According to r2SCAN meta-GGA, MgZnO2 (space group P3m1) (at 600 K) has a cubic forces at classical thermal displacements percent of harmonic of 27, a four phonon percent of heat carrying phonons scattering of 19 and a tunnelling percent of conductivity of 10.

According to r2SCAN meta-GGA, Ti₂Sn (space group P6₃/mmc) (temperature: 600 K) has a cubic forces at classical thermal displacements percent of harmonic of 20, a four phonon percent of heat carrying phonons scattering of 12 and a tunnelling percent of conductivity of 2.

At the r2SCAN+U level, Ba3Nb2VO9 (space group P-3m1) (at 600 K) shows a cubic forces at classical thermal displacements percent of harmonic of 20, a four phonon percent of heat carrying phonons scattering of 9 and a tunnelling percent of conductivity of 16.

At the r2SCAN+U level, Mg7FeSi4O16 (space group P-1) (at 300 K) shows a cubic forces at classical thermal displacements percent of harmonic of 14, a four phonon percent of heat carrying phonons scattering of 4 and a tunnelling percent of conductivity of 7.

At the r2SCAN meta-GGA level, RuAsTe (space group P2₁/c) (temperature: 600 K) shows a cubic forces at classical thermal displacements percent of harmonic of 17, a four phonon percent of heat carrying phonons scattering of 7 and a tunnelling percent of conductivity of 2.

According to r2SCAN meta-GGA, PdAu2O4 (space group P4/ncc) (at 600 K) has a cubic forces at classical thermal displacements percent of harmonic of 20, a four phonon percent of heat carrying phonons scattering of 8 and a tunnelling percent of conductivity of 6.

At the r2SCAN+rVV10 level, MgCd₂ZnTe₄ (space group I-4) (temperature: 300 K) shows a cubic forces at classical thermal displacements percent of harmonic of 23, a four phonon percent of heat carrying phonons scattering of 21 and a tunnelling percent of conductivity of 2.

At the r2SCAN meta-GGA level, La₂Pt₂O₇ (space group Fd-3m) (temperature: 300 K) shows a cubic forces at classical thermal displacements percent of harmonic of 13, a four phonon percent of heat carrying phonons scattering of 6 and a tunnelling percent of conductivity of 3.

At the r2SCAN meta-GGA level, BeS (space group P6₃mc) (temperature: 300 K) shows a cubic forces at classical thermal displacements percent of harmonic of 15, a four phonon percent of heat carrying phonons scattering of 4 and a tunnelling percent of conductivity of 2.

According to r2SCAN meta-GGA, Si-I (temperature: 600 K) has a cubic forces at classical thermal displacements percent of harmonic of 19, a four phonon percent of heat carrying phonons scattering of 15 and a tunnelling percent of conductivity of 1.

At the r2SCAN meta-GGA level, xenotime TbPO₄ (temperature: 600 K) shows a cubic forces at classical thermal displacements percent of harmonic of 18, a four phonon percent of heat carrying phonons scattering of 10 and a tunnelling percent of conductivity of 5.

According to r2SCAN+U, LaMoO₄ (space group Cmcm) (temperature: 600 K) has a cubic forces at classical thermal displacements percent of harmonic of 23, a four phonon percent of heat carrying phonons scattering of 13 and a tunnelling percent of conductivity of 18.

At the r2SCAN meta-GGA level, TmTaO₄ (space group P2/c) (temperature: 300 K) shows a cubic forces at classical thermal displacements percent of harmonic of 14, a four phonon percent of heat carrying phonons scattering of 5 and a tunnelling percent of conductivity of 5.

At the r2SCAN+rVV10 level, GdPdBi (space group F-43m) (temperature: 300 K) shows a cubic forces at classical thermal displacements percent of harmonic of 17, a four phonon percent of heat carrying phonons scattering of 9 and a tunnelling percent of conductivity of 1.

According to r2SCAN meta-GGA, D022 TaPd₃ (space group I4/mmm) (temperature: 300 K) has a cubic forces at classical thermal displacements percent of harmonic of 15, a four phonon percent of heat carrying phonons scattering of 11 and a tunnelling percent of conductivity of 1.

According to r2SCAN+rVV10, Cd₂TeSe (space group P-4m2) (temperature: 300 K) has a cubic forces at classical thermal displacements percent of harmonic of 25, a four phonon percent of heat carrying phonons scattering of 30 and a tunnelling percent of conductivity of 2.